First-principles data

amorphous InGaZnO4 with 6.9 OH groups/nm², N atom (in C11H24N3Zr; bonded to 2 C and Zr, and to Ga of the surface) of reacted ZrCp(NMe2)3 (turned into C11H24N3Zr (with H from the slab, on Ga and O)), surface coverage 0.86 nm⁻²
functional: r2SCAN on r2SCAN+rVV10 geometries
remark: one small patch, and a learned potential made the glass; the surface is metastable, as it has a lower form; other products may be lower
Bader charge of N (ground state): -1.27 e
Bader charge of N (with the core hole, counting its charge): -1.20 e
adsorbate's gain of Bader electrons with the core hole (which overstates the charge transfer): 0.22

hydrogenated amorphous silicon carbonitride (SiCN:H) with 21% H (modelled as Si46N32C26H28), reaction Si-H + HF → Si-F + H2 of one molecule with one Si-H bond, at one 1.49 Å bond picked as typical, with the attacked Si bonded to H at 1.49, N at 1.81, C at 1.94 and C at 2.13 Å, and the leaving H to 1 Si
functional: r2SCAN+rVV10
remark: this method missed its lab check on reaction energies; the glass is a bond-switching model; this glass's gap and easiest reactions may be those of defects
reaction energy (from the free gas and the empty glass, with the by-product removed to the gas, negative if favourable): -1.52 eV

pristine (0001) facet of α-phase Al2O3, C atom (in C4H10AlO; bonded to H, O and 2 C) of reacted AlMe2(OiPr) (split into C4H10AlO (on Al and O) and CH3 (on Al)), surface coverage 0.73 nm⁻²
functional: HSE06 ΔSCF on r2SCAN+rVV10 geometries
remark: its lab check passed, but had no case like this; other products may be lower
core-level C 1s binding energy (from the vacuum level of the adsorbate-free surface, calibrated to one measured line): 292.14 eV

reaction HfCl4(g) → HfCl3(g) + Cl(g)
functional: CCSD(T)//ωB97X-D3(BJ)
remark: not checked against measurements
bond dissociation energy at 0 K: 5.20 eV

α-cristobalite SiO2(101) with 4.9 single silanols per nm², reaction O-BCl2* + H2O → O-BCl(OH)* + HCl (co-reactant's ligand exchange; following O-H* + BCl3 → O-BCl2* + HCl; the grafted B is bonded to one O of the surface), 1.63 nm² cell
functional: transition-state theory on ωB97M-V//r2SCAN+rVV10 with a CCSD(T) cluster correction
remark: r2SCAN+rVV10 missed its lab check on barriers
log10 of the rate of crossing the barrier in s⁻¹ (from the gas at 1 Torr, per free site, 100 °C): 4.4
log10 of the rate of crossing the barrier in s⁻¹ (from the gas at 1 Torr, per free site, 200 °C): 3.5
log10 of the rate of crossing the barrier in s⁻¹ (from the gas at 1 Torr, per free site, 300 °C): 3.0
log10 of the rate of crossing the barrier in s⁻¹ (from the gas at 1 Torr, per free site, 400 °C): 2.6
log10 of the rate constant of crossing the barrier in s⁻¹ (from the adsorbed state, 100 °C): 5.3
log10 of the rate constant of crossing the barrier in s⁻¹ (from the adsorbed state, 200 °C): 6.8

GaN, diffusion of N-site S via N vacancies, path: the lowest for long-range travel within one plane, charge +2
functional: DFT (PBEsol)
remark: the pair may not be bound; not checked against measurements
migration barrier: 3.82 eV

gas-phase dissociative electron attachment e⁻ + GaMe2(OAc) → GaMe2⁻ + OAc
functional: r2SCAN-D4//ωB97X-D3(BJ)
remark: not checked against measurements
thermochemical threshold energy at 0 K: 3.79 eV

the reaction MoBr* → Mo* + Br* on Mo/N-terminated β-Mo2N(001)
functional: rev-vdW-DF2
Mo-Br distance in the transition state (breaking bond): 3.20 Å
magnitude of the transition state's imaginary frequency (rigid slab): 52 cm-1
net Bader charge on the adsorbate in the transition state: -0.47 e
zero-point correction to the forward barrier: -0.01 eV

HfO2 [P21/c], monoclinic baddeleyite phase, a < b < c, β = 100°, [001] tension, all other stress components relaxed
functional: DFT (r2SCAN)
transverse strain (along [010], at 1% tensile strain): -0.4 %
transverse strain (along [010], at 2.5% tensile strain): -1.0 %
transverse strain (along [010], at 5% tensile strain): -1.9 %
transverse strain (along [010], at 6.2% tensile strain): -2.3 %
transverse strain (along [010], at 7.2% tensile strain): -2.6 %
transverse strain (along [010], at 7.5% tensile strain): -2.7 %

4H-SiC, (H_i + C_Si) complex, 4H polytype, charge +1, Cs symmetry, local vibrational mode: the highest of 6, mainly a stretch of C-H
functional: DFT (r2SCAN)
share of the mode's kinetic energy (on the defect's H): 0.93
share of the mode's kinetic energy (on a C 1.09 Å from the defect's H): 0.07
angle of the motion from the c axis (for the defect's H): 71 degrees

gas-phase electron-impact dissociative ionization AlCl3(PH3) + e⁻ → Cl⁺ + AlCl2(PH3) + 2e⁻
functional: PBE0-D3(BJ)//ωB97X-D3(BJ)
remark: not checked against measurements
thermochemical threshold energy at 0 K: 18.03 eV

the reaction hfac* + N2H4* → Hhfac* + NH2NH* on Ir(111), Hhfac: hexafluoroacetylacetone (enol), hfac: hexafluoroacetylacetonate
functional: RPBE//rev-vdW-DF2
remark: a lower minimum lies just before the saddle
activation barrier from the separately adsorbed reactants: 0.04 eV

gaseous H3PO3, name: phosphonic acid
functional: ωB97M-V//ωB97X-D3(BJ)
vertical ionization energy: 11.48 eV

molybdenum deposition on the (321) face of molybdenum via thermal ALD half-cycles of Mo(N(CH3)2)4 and H2O, doses: 10 Pa for 2 s then 100 Pa for 10 s, with 5 s purges
functional: a mean-field microkinetic model on rev-vdW-DF2 (worse than guessing on published processes)
remark: this model missed its lab check; every site acts as a step edge in the model; the model has no sink for the precursor's carbon, so any that stays limits growth; no sign that the precursor is stable; saturation is unsure, as dense layers rebuild the surface; rests on which adsorbates are assumed to crowd each other; the precursor may go on decomposing, so the real window may end far lower; the film may be impure
highest temperature of the ALD window (scanned from 50 to 400 °C): 400 °C

O-site Cl dopant in amorphous InGaZnO (In/Ga/Zn = 1/1/2), O site, d(O–Zn) = 1.97, 2.07 Å and d(O–In) = 2.13, 2.29 Å in the pristine structure
functional: DFT (r2SCAN)
remark: a learned potential made the glass; not checked against measurements; one site in one model; in a larger cell the conduction band may take its electrons; includes a lasting rearrangement of the glass
transition level below conduction band (+1/-1): -1.44 eV

amorphous Si3N4 with 4.3 NH2 and 4.3 NH per nm², reaction [C2H3O2]* + Mo(cht)(CO)3 → [C2H3O2]Mo(cht)(CO)2* + CO (Mo(cht)(CO)3 = tricarbonyl(cycloheptatriene)molybdenum) at a full inhibitor layer of acetic acid (bound by AcOH + NH2* → C2H3O2* + NH3; 4.3 per nm²), less one molecule per cell,, 1.16 nm² cell
functional: HSE06-D3(BJ)//r2SCAN+rVV10
remark: not checked against measurements; its edge-sharing tetrahedra may be unusually reactive; one patch of a glass that a learned potential made; the separated products may be too high; the slab has a lower form
reaction energy (from the separated reactants to the separated products): 1.00 eV

Nb-doped 2H-WS2 (P63/mmc, 12.5% of W sites substituted, 2.3×10²¹ cm⁻³), charge-neutral periodic doped supercell of the layered bulk, at the pristine r2SCAN+rVV10 lattice parameters
functional: r2SCAN on r2SCAN+rVV10 geometries
remark: the same calculation in HSE06 missed its lab check
change from spin-orbit coupling in the optical effective mass (undoped host with as many holes in rigid bands): 0.0 %

W surface vacancy on bcc W(111), unreconstructed surface, larger 135-site supercell
functional: DFT (r2SCAN)
remark: this method missed its lab check on pure metals' adatoms; this ideal face wouldn't be stable in equilibrium
migration barrier: 2.10 eV

MoCl5* on Si-terminated Mo5Si3(110)
functional: detailed balance with unit sticking on r2SCAN+rVV10//rev-vdW-DF2
remark: the same calculation in rev-vdW-DF2 missed its lab check on binding energies
log10 of the desorption rate constant in s⁻¹ (200 °C): -23.8
log10 of the desorption rate constant in s⁻¹ (300 °C): -16.3
log10 of the desorption rate constant in s⁻¹ (400 °C): -11.1

amorphous In-Zn oxide (In:Zn = 1:3), Zn atom (bonded to 4 O at 1.93 to 2.07 Å), defect-free, quenched sample 1
functional: DFT (r2SCAN)
remark: such values missed their lab check; a learned potential made the glass
quadrupole coupling C_Q of ⁶⁷Zn: 12.3 MHz
field-gradient asymmetry η: 0.10

bare Ru(0001) surface, reaction Hf(NMe2)4 → Hf(NMe2)3* + NMe2* (Hf(NMe2)4 = tetrakis(dimethylamido)hafnium) at a full inhibitor layer of 2,2,6,6-tetramethyl-3,5-heptanedione (enol) (bound by Hthd → C11H19O2* + ½ H2; 1.9 per nm²), surface cell area 1.57 nm²
functional: rev-vdW-DF2//r2SCAN+rVV10
remark: not checked against measurements; from a constrained structure, not a true saddle
transition-state energy (relative to the separated reactants): 4.61 eV
activation barrier (from the adsorbed state): 5.17 eV
shift of the transition-state energy by the inhibitor (inhibited less uninhibited surface, each at its best site): 7.17 eV

Ru_W with an adjacent Se vacancy in freestanding single-layer 2H-WSe2
functional: hybrid DFT (HSE06)
most stable charge with Fermi level in mid gap: 0.00 e
highest stable charge: 1 e
lowest stable charge: -1 e

Si, vanadium at an interstitial site, charge +2, spin 3/2, about Td symmetry, nucleus: V with 10 Si at 2.47 to 2.76 Å, part of the defect and with the most spin
functional: hybrid DFT (HSE06)
remark: transition-metal guests' couplings missed their lab check; the orbital term is left out, and may be large
isotropic ⁵¹V hyperfine coupling a: -64.7 MHz
axial ⁵¹V hyperfine coupling b (A∥ = a + 2b): 0.00 MHz

solid Ir(C8H8)(C5H5) (C8H8 has SMILES C1=CC=CC=CC=C1), molecular crystal, space group P21/c, Z = 4 in the primitive cell, hypothetical structure based on the Co analogue
functional: rev-vdW-DF2
mean Ir-C bond length: 2.200 Å
shortest intermolecular C-H contact: 2.60 Å
shortest intermolecular H-H contact: 2.13 Å
shortest intermolecular C-C contact: 3.50 Å
shortest intermolecular Ir-C contact: 4.07 Å

InNbS2 [P-6m2], r2SCAN structure
functional: LAK + Boltzmann transport with a constant mean free path
remark: the same calculation in r2SCAN missed its lab check
apparent carrier density from the size of the mean Hall coefficient at 295 K: 3.82 ×10²² cm⁻³
Hall mobility at 295 K per nm of mean free path: 0.643 cm²/(V s)

zinc blende GaN with Ge on 18.8% of the cation sites and compensating vacancies on 6.25% of the cation sites, stress-free, one quasi-random Ga36Ge9N48 cell
functional: r2SCAN+rVV10
remark: the same calculation in HSE06 missed its lab check
calculated band gap (counting any defect levels): 1.16 eV

adsorbed Ni cluster of size n = 3 on Cu(100), lowest in energy among the flat-lying isomers
functional: r2SCAN+rVV10
shortest Ni-Ni distance within the cluster: 2.32 Å
shortest distance to a surface Cu atom: 2.34 Å
net Bader charge on the cluster: -0.09 e
net Hirshfeld spin moment on the cluster: 2.4 μB
adhesion energy against the free cluster frozen in this shape (positive if bound): 7.69 eV

amorphous phase of In-Ga-Zn-O with 2:1:1 cation stoichiometry, Zn atom (bonded to 4 O; 3.44 Å from the defect) at an O vacancy holding one H (charge -1; as H on metal; the missing O was bonded to 1 Ga and 2 Zn; nearest metals Zn at 1.6 Å, Ga at 1.6 Å, Zn at 2.2 Å, Zn at 2.6 Å and In at 3.3 Å)
functional: LAK on r2SCAN geometries
remark: such values missed their lab check; a learned potential made the glass; the structure isn't a minimum in HSE06; it may ionize in a larger cell; metals trap two of the electrons, and in HSE06 such forms are almost never as stable as charge +1
quadrupole coupling C_Q of ⁶⁷Zn: -10.5 MHz

Nb–N bond breaking by OH⁻(aq) in the NbO(OH)2-NHNbO(OH)2 cluster model of an oxidized Nb nitride surface, reactants plus 3 explicit H2O, etchant conc. 1 M, hydrolysis route
functional: r2SCAN-D4/SMD//B3LYP-D4
remark: this method missed its lab check; the change with temperature is unreliable; the metal has fewer neighbors than in many solids, so may react far more easily than its film; the metal may hold too few waters; ωB97M-V's barriers on metals are below measured ones; forms with a further bridge, which can be much lower, were left out
log10 of the Eyring rate per bond in s⁻¹ (80 °C, 1 mol/L of etchant): 5.7

SiH2I(ads) → SiH2(ads) + I(ads) on CoSi(100) with mixed Co/Si termination
functional: r2SCAN+rVV10//rev-vdW-DF2
remark: not checked against measurements; the slab's lower magnetic state isn't used
reaction energy (each species adsorbed separately): 0.15 eV

Si dangling bond (backed by three Si) with added H near the interface of SiO2 on Si(001) (model 3), located in Si, interface 2 at a distance of 0.9 Å
functional: DFT (r2SCAN)
remark: one site in one model; a lower structure may be missing; the same calculation in HSE06 missed its lab check
binding energy (positive if bound) relative to interstitial H 8.3 Å into the Si (Fermi level at the VBM of Si): 2.12 eV
binding energy (positive if bound) relative to interstitial H 8.3 Å into the Si (Fermi level at mid-gap of Si): 2.50 eV
binding energy (positive if bound) relative to interstitial H 8.3 Å into the Si (Fermi level at the CBM of Si): 2.36 eV

the gas-phase dissociative electron attachment e⁻ + BF(OH)2 → BF(OH)⁻ + OH
functional: B2GP-PLYP-D3(BJ)//ωB97X-D3(BJ)
remark: not checked against measurements
thermochemical threshold energy at 0 K: 5.62 eV